crystal & symmetry & system & theory & DOS within ~0.4 eV of EF [states/eV per atom] \\
\hline
TiCu2 & Cmcm & (010)-oriented surface, 6.8 Å thin film & HSE06 hybrid DFT & 0.448 \\
Ti3TaGa2N2 & P3m1 & Sn substituting for Ti (site 2 of 3), 1 in 12 & r²SCAN+rVV10 & 0.418 \\
Au2CuSn3 & P312 & - & r²SCAN+SOC & 0.361 \\
Hf4SSe6Te & P3m1 & I_Se center (site 6 of 6), 1 in every 24 substituted & r²SCAN+D3(BJ) & 0.210 \\
SrNiSiN & P4/nmm & - & DFT (PBEsol) & 0.349 \\
YPtGa4 & P2_1/m & - & r²SCAN+SOC & 0.250 \\
Ta5Nb2C7 & R-3m & Cl_C center (site 3 of 4), 14.3% Cl-doped & r²SCAN+SOC & 0.302 \\
BaGaP2O8 & C2/m & - & HSE06 hybrid DFT & 0.432 \\